{"compound": "amorphous InGaZnO4 of low density (4.75 g/cm³)", "system": "O atom (neighbours Zn at 1.90 Å (which has 3 O), Ga at 1.94 Å (4 O), Zn at 1.98 Å (4 O), In at 2.48 Å (6 O)), defect-free, quenched sample 2", "method": "HSE06 ΔSCF on r2SCAN geometries", "remark": "not checked against measurements; a learned potential made the glass", "ΔBE(O 1s) relative to the O mean in the defect-free film [eV]": 0.47}